Simulation summary

crystal; system; functional; remark; lower limit of log_10[R_uptake(W(110))/R_uptake(SiO2)] at 150 °C; lower limit of log_10[R_uptake(W(110))/R_uptake(SiO2)] at 250 °C; lower limit of log_10[R_uptake(W(110))/R_uptake(SiO2)] at 350 °C; upper estimate of log10 of the uptake rate on W(110) relative to SiO2 at 150 °C; upper estimate of log10 of the uptake rate on W(110) relative to SiO2 at 250 °C; upper estimate of log10 of the uptake rate on W(110) relative to SiO2 at 350 °C
bare W(110) versus amorphous SiO2 with 4.1 OH per nm²; "initial uptake of HfCl4 after the inhibitor C6H6 (100 Pa; a full layer wherever it stays), precursor at 10 Pa"; transition-state theory on rev-vdW-DF2//r2SCAN+rVV10 (no better than guessing on published processes); "this method missed its lab check on sticking probabilities; first steps on ideal surfaces, not a film's selectivity; one patch of a glass that a learned potential made; the limits are for a further step that takes 1 s or no time; the slab has a lower form; this approach missed its lab check on selectivity; uptake on W(110) is rough"; -14.5; -14.7; -14.6; -2.5; -2.6; -2.2